Q: What does r2SCAN give for Ni₁₀ZrSr (space group Pmmm)?
A: The Zr 4d PDOS per atom integrated over occupied states is 3.0, the band center ε_4d − EF of occupied Zr states is -2.91 eV, the Ni 3d PDOS per atom integrated over occupied states is 8.9 and the band center ε_3d − EF of occupied Ni states is -1.98 eV.